Computed values

Compound, Space group, Case, observed, Method, Remark, Result
Mn4PSb2As, Pm, -, -, DFT-PBEsol, -, lattice parameter along the a axis 5.630 Å; lattice constant b 3.419 Å; cell parameter along the c axis 6.275 Å; density 7.825 g/cc; average nearest-neighbor distance 2.352 Å; avg. distance from As to its 6 NNs 2.542 Å
monoclinic NaMnSi2O6, "C2/c, no. 15", "(1 1 0) facet, 12.6 Å slab", -, DFT-HSE06, -, CBM depth below vacuum 4.7 eV
hexagonal SrAuBi, "P6_3mc, no. 186", "(11-20) facet, 12.1 Å slab", -, DFT-PBEsol, -, electron work function 3.6 eV
tetragonal V2WNi, "P4/mmm, no. 123", -, -, r2SCAN+rVV10, -, atomic volume 13 A^3/atom
chalcopyrite silver indium sulfide, -, "substitutional Ti impurity at the In site (TiIn), 1 out of 10", -, MS2, doubtful: it includes the strain energy of another functional's geometry, substitution energy E_sub -1.3 eV
Mg4CdTe5, R3m, "(11-20) surface, 6.8 Å film", -, SCAN, -, calculated Eg 2.6 eV
tetragonal Mg2Hg4MnZnTe8, "I-42m, no. 121", -, -, DFT-r2SCAN, -, atomic volume 34 A^3/atom
Ga3TeSeS, Cm, -, -, DFT (LDA), -, enthalpy of formation -0.5 eV per atom
rhombohedral Ti2Pt3Zn2, "R-3m, no. 166", -, -, DFT-PBEsol, -, lowest q = 0 optical phonon frequency ν_opt (minus sign if imaginary) 61.47 cm-1
Ag2CO3, P21/m, -, band gap 2.5 eV (monoclinic), DFT-HSE06, -, calculated Eg 1.9 eV
monoclinic Hf2Zr5C3N4, "Cm, no. 8", "neutral Zr vacancy (VZr) (site 2 of 5), cell size N_atoms = 42", -, DFT-r2SCAN, -, mean density of states in a window of roughly ±0.4 eV centred on EF 0.221 states/eV per atom
trigonal Hg2Zn4SeTe5, "P3m1, no. 156", "neutral Zn antisite on the Hg site (ZnHg) (next to 3 Se and 1 Te), 48-atom host supercell, chemical potentials taken from the elemental phases", -, DFT (LDA), doubtful: it includes the strain energy of another functional's geometry, formation energy E_f -0.4 eV